Simulation summary

rhombohedral K4Np3TiS8 (potassium neptunium titanium sulfide) in R-3m, #166 / r2SCAN+rVV10 / states at Fermi level with spin-orbit coupling 0.15 per eV per atom
Hf3Ga2Al2 in Immm / r2SCAN meta-GGA / states at Fermi level with spin-orbit coupling 0.29 per eV per atom
tetragonal Ti10GaSb5 (titanium gallium antimonide) in I422, #97 / r2SCAN meta-GGA / states at Fermi level with spin-orbit coupling 0.87 per eV per atom
cubic Mg6Bi2N (magnesium bismuth nitride) in Fm-3m, #225 / r2SCAN meta-GGA / states at Fermi level with spin-orbit coupling 0.30 per eV per atom
orthorhombic Hf-Fe-Co compound HfFeCo in Imma, #74 / r2SCAN meta-GGA / states at Fermi level with spin-orbit coupling 0.63 per eV per atom / cohesive energy with spin-orbit coupling 5.36 eV/atom
Ca2Mg3Au2Ga in Cm / r2SCAN meta-GGA / states at Fermi level with spin-orbit coupling 0.46 per eV per atom
rhombohedral Mg-Ti-Ir compound Mg2Ti2Ir3 in R-3m, #166 / r2SCAN meta-GGA / states at Fermi level with spin-orbit coupling 0.64 per eV per atom / cohesive energy with spin-orbit coupling 5.24 eV/atom
YCrPt6 in P4/mmm / r2SCAN meta-GGA / states at Fermi level with spin-orbit coupling 1.16 per eV per atom / cohesive energy with spin-orbit coupling 5.43 eV/atom
LaIrGeO in P4/nmm / r2SCAN meta-GGA / states at Fermi level with spin-orbit coupling 0.20 per eV per atom
Pd4PtAu5 in P-1 / r2SCAN meta-GGA / states at Fermi level with spin-orbit coupling 0.64 per eV per atom
BaAu2GaSn in P4/nmm / r2SCAN meta-GGA / states at Fermi level with spin-orbit coupling 0.45 per eV per atom
monoclinic Rb-Au-Bi compound RbAuBi2 in P2/m, #10 / r2SCAN+rVV10 / states at Fermi level with spin-orbit coupling 0.22 per eV per atom